rVV10 gives HgTeSeS in C2/m (remark: doubtful: the cell and its end members may not have kept one structure) an energy of mixing ΔE_mix (reference states: HgTeSe₂ and HgTeS₂, both in space group C2/m) of 4.005 meV atom⁻¹.